DFT results

trizinc diantimonide in C2/m, #12, +2.4% (010) biaxial strain by DFT (r2SCAN) => lattice constant a 16.91 Å, lattice constant b 4.390 Å, lattice constant c 7.806 Å, density 5.552 g/cm³, mean distance to the nearest neighbour 2.587 Å, shortest distance from Sb to its first shell of neighbours 2.589 Å [experimental value: unstrained Zn3Sb2 (orthorhombic): density 6.33 g/cm³]
carbon diselenide in R3̄c, #167, at 1 GPa by HSE06+D3 => lattice constant a 12.27 Å, lattice constant c 15.77 Å, density 3.297 g/cm³, mean distance to the nearest neighbour 1.685 Å, shortest distance from C to another atom 1.683 Å